DFT results

When H$_{2}$O adsorbate on a GaAs(100)-(2×2) slab ending in As dimers that each hold one H atom (0.78 intact molecules per nm²) is calculated with r2SCAN+rVV10, the d$_{min}$(O_ads···Ga_surf), nonbonded is 3.23 Å and the largest change in d(O–H) from the free to the adsorbed molecule is 0.004 Å.